bixbyite In2O3 (Ia-3), Be on In's site, on the 24d site with 6 O neighbours at a mean 2.19 Å by DD-RSH-CAM → shortest Be–O bond length, q = +3 1.60 Å, displacement of Be from the lattice site in charge state +3 0.91 Å, shortest Be–O bond length, q = +2 1.65 Å, displacement of Be from the lattice site in charge state +2 0.73 Å, shortest Be–O bond length, q = +1 1.64 Å, displacement of Be from the lattice site in charge state +1 0.61 Å
tetragonal ZrO2, beryllium replacing zirconium by HSE06 (remark: this charge state isn't settled) → shortest Be–O bond length, q = +4 1.53 Å, displacement of Be from the lattice site in charge state +4 1.06 Å, shortest Be–O bond length, q = +3 1.57 Å, displacement of Be from the lattice site in charge state +3 0.83 Å, shortest Be–O bond length, q = -2 1.64 Å, displacement of Be from the lattice site in charge state -2 0.92 Å
ZnInGaO4 (R3m), beryllium replacing indium by HSE06 → shortest Be–O bond length, q = +3 1.62 Å, displacement of Be from the lattice site in charge state +3 0.80 Å, shortest Be–O bond length, q = +2 1.64 Å, displacement of Be from the lattice site in charge state +2 0.72 Å, shortest Be–O bond length, q = +1 1.67 Å, displacement of Be from the lattice site in charge state +1 0.63 Å
monoclinic HfO2, beryllium replacing hafnium by r²SCAN (remark: this charge state isn't settled) → shortest Be–O bond length, q = +2 1.68 Å, displacement of Be from the lattice site in charge state +2 0.83 Å, shortest Be–O bond length, q = +1 1.60 Å, displacement of Be from the lattice site in charge state +1 0.96 Å, shortest Be–O bond length, q = -1 1.53 Å, displacement of Be from the lattice site in charge state -1 1.08 Å